compound; case; theory; remark; result
interstitial O in a stack of amorphous HfO2 and amorphous SiO2 between TiN(001) electrodes with 1.7 more O per nm²; 9.4 Å from the electrode's outer plane at interface 1 (with the amorphous HfO2) and 2.8 Å from the boundary between the oxides, in the amorphous HfO2, 8.6×10¹³ per cm²; r²SCAN; "one site in one model; includes another atom's leaving its site"; "ΔN_Bader of the electrode due to the defect (positive for electrons gained) -0.94; Bader charge of the O atom -1.36 e; d_min of the O atom (bond to Hf) 2.050 Å"
interstitial-type Cl defect in an electrode/dielectric/electrode stack of Ru(0001) and amorphous HfO2; d = 1.8 Å from the electrode's outermost plane, interface 1, 10.5×10¹³ cm^-2; PBEsol; one site in one model; "ΔN_Bader of the electrode due to the defect (positive for electrons gained) -0.37; Bader charge of the Cl atom -0.42 e"
C_O in the TiN(001)/a-ZrO2/TiN(001) stack with 5.2 excess O per nm²; at interface 1, 1.0 Å away from the last atomic plane of the electrode, bonded to 1×Ti and 2×Zr, 8.6×10¹³ cm⁻²; HSE06; "one site in one model; the defect moves or rebonds away from this site; includes another atom's leaving its site"; "ΔN_Bader of the electrode due to the defect (positive for electrons gained) 0.21; Bader charge of the C atom -0.60 e"
substitutional Nb on the Hf site in the TiN(001)/m-HfO2(010)/TiN(001) MIM stack, O-rich by 7.5 per nm²; 3.0 Å from the electrode surface plane at interface 1, coordinated by 7 O, 9.4×10¹³ cm⁻²; r²SCAN; one site in one model; "ΔN_Bader of the electrode due to the defect (positive for electrons gained) 0.34; d_min of the Nb atom (bond to O) 1.950 Å; Bader charge of the Nb atom 2.83 e"